DFT results

Compound, Space group, Functional, Remark, Result
La₄N₂S₃, C2/m, r2SCAN+SOC, -, ratio of electrical conductivity to relaxation time at 900 K without doping 0.00038 ×10¹⁸ per Ω m s
chalcopyrite ZnSnN2, I-42d, r2SCAN+SOC, "The undoped crystal's own electrons and holes change the coefficient by 10 μV/K or more up to 10¹⁹ per cm³ at 600 K and up to 10²⁰ at 900 K, and the second set's often at heavier doping and lower temperature too. Those values, of which some even have their sign reversed, hang on the gap, and on giving electrons and holes the same relaxation time. r2SCAN usually makes a gap too narrow. HSE06 gives these bands a gap of 1.18 eV", "σa/τ (undoped, 300 K) 0.0015 ×10¹⁸ per Ω m s; σa/τ (undoped, 600 K) 0.16 ×10¹⁸ per Ω m s; σa/τ (undoped, 900 K) 0.84 ×10¹⁸ per Ω m s; c-axis electrical conductivity per relaxation time σ/τ of the undoped material at room temperature 0.0014 ×10¹⁸ per Ω m s; c-axis electrical conductivity per relaxation time σ/τ of the undoped material at 600 K 0.15 ×10¹⁸ per Ω m s; c-axis electrical conductivity per relaxation time σ/τ of the undoped material at 900 K 0.82 ×10¹⁸ per Ω m s"
WMoSe₄, P-6m2, r2SCAN+SOC, "The undoped crystal's own electrons and holes change the coefficient by 10 μV/K or more up to 10¹⁸ per cm³ at 900 K, and the second set's often at heavier doping and lower temperature too. Those values hang on the gap, and on giving electrons and holes the same relaxation time. r2SCAN usually makes a gap too narrow. HSE06 gives these bands a gap of 1.27 eV", "σa/τ (undoped, 600 K) 0.00093 ×10¹⁸ per Ω m s; σa/τ (undoped, 900 K) 0.041 ×10¹⁸ per Ω m s; c-axis electrical conductivity per relaxation time σ/τ of the undoped material at 600 K 0.00040 ×10¹⁸ per Ω m s; c-axis electrical conductivity per relaxation time σ/τ of the undoped material at 900 K 0.015 ×10¹⁸ per Ω m s"
InAlSb₂, I-42d, r2SCAN+SOC, "The undoped crystal's own electrons and holes change the coefficient by 10 μV/K or more up to 10¹⁸ per cm³ at 900 K, and the second set's often at heavier doping and lower temperature too. Those values hang on the gap, and on giving electrons and holes the same relaxation time. r2SCAN usually makes a gap too narrow. HSE06 gives these bands a gap of 1.15 eV", "σa/τ (undoped, 600 K) 0.00065 ×10¹⁸ per Ω m s; σa/τ (undoped, 900 K) 0.028 ×10¹⁸ per Ω m s; c-axis electrical conductivity per relaxation time σ/τ of the undoped material at 600 K 0.00060 ×10¹⁸ per Ω m s; c-axis electrical conductivity per relaxation time σ/τ of the undoped material at 900 K 0.025 ×10¹⁸ per Ω m s"